DFT results

Task: estimate the HISS result for a Si dangling bond (backed by three Si, a model of the Pb1 centre) with added Br near the interface of SiO2 on Si(001) (0.7 Å into the Si from interface 2) (remark: one site in one model; the site was built around H, so may be tight; a lower structure may be missing; not checked against measurements).
Answer: Eb(Br) at constant q = 0 (vs. free Br atom, Eb > 0 means bound) 2.90 eV, Eb vs. free Br atom (EF = EV of Si, positive if bound) 2.90 eV, Eb vs. free Br atom (EF at Si midgap, positive if bound) 2.90 eV and bromine binding energy referenced to the free atom for a Fermi level at the silicon conduction band edge (positive when bound) 2.78 eV